| crystal | space group | system | theory | remark | result | experiment |
|---|---|---|---|---|---|---|
| ZrVH4 | R-3m | - | MACE-MPA-0 (machine-learned potential) | - | formation enthalpy -0.38 eV per atom | - |
| Pb2TiHfO6 | P4/mmm | at 2 GPa | r²SCAN | - | calculated E_gap 2.02 eV | - |
| Sn2GeTe3 | P-3m1 | biaxial ε∥ = -1%, (11-20) plane | r²SCAN | doubtful: the gap is so narrow that the bands may be crossed or inverted | calculated direct band gap 0.123 eV | - |
| AlB7N8 | Cm | - | GGA-PBE | - | calculated E_gap 3.60 eV | - |
| NiAs-type nickel selenide | - | P = 5 GPa | GGA-PBEsol | without LO-TO splitting | top zone-centre optical mode 253 cm-1 | - |
| MnFeCo2 | Imm2 | +2.4% biaxial strain in the (001) plane | DFT-LDA | - | calculated E_gap 0.00 eV | - |
| InGa2AlSb4 | R3m | -1.5% uniaxial strain along [0001] | SevenNet-0 (machine-learned potential) | - | cell volume per atom 31.5 Å³ per atom | - |
| cobalt aluminide | R-3m | ε_biax = +1% in the (0001) plane, all other strains zero | GGA-PBE | - | magnetic moment 0.68 μ_B/atom | - |
| manganese selenide | I-4m2 | biaxial ε∥ = +1%, (110) plane | HSE | - | calculated E_gap 2.77 eV | unstrained MnSe (NaCl type, Fm-3m): band gap = 2.5 eV |
| ordered W0.5Mo0.5Te2 | P-6m2 | biaxial ε∥ = -0.8%, (0001) plane | HSE06@PBE | - | calculated direct band gap 1.540 eV | - |
| ordered Mo0.25W0.75 | Fm-3m | - | GGA-PBE | - | theoretical density 16.73 g cm⁻³; average nearest-neighbour interatomic distance 2.753 Å; cell length a 6.358 Å; average of the 8 shortest interatomic distances from the W site 2.753 Å | - |
| NbCrN2 | P3m1 | - | PET-OMat-S (machine-learned potential) | - | elastic tensor component C44 31.84 GPa | - |
| CdFeCoO4 | Imma | - | r²SCAN | - | largest local magnetic moment (spin contribution) 4.120 μ_B | - |
| Hf3SSe5 | R3 | biaxial ε∥ = -1%, (0001) plane | optB88-vdW | - | harmonic average of the effective mass of holes over crystal directions 0.280 m0; E_strained − E_unstrained 2.298 meV/atom; average of the two in-plane principal stresses (tension taken as positive) -1.482 GPa | - |
| 1T-tantalum diselenide | P-3m1 | biaxial ε∥ = -4.5%, (0001) plane | PBE+D3(BJ) | - | εzz (z normal to the (0001) plane) 2.858 % | - |
| LiNbO3-type lithium tantalate | - | ε_biax = +2.4% in the (0001) plane, all other strains zero | GLLB-SC | doubtful | harmonic average of the effective mass of holes over crystal directions 2.791 m0 | - |